Computed values

KLiTiF6 (P312) by r²SCAN => mean on-site force constant Φii of K 41 N/m, mean on-site force constant Φii of Li 52 N/m, mean on-site force constant Φii of Ti 521 N/m, mean on-site force constant Φii of F 128 N/m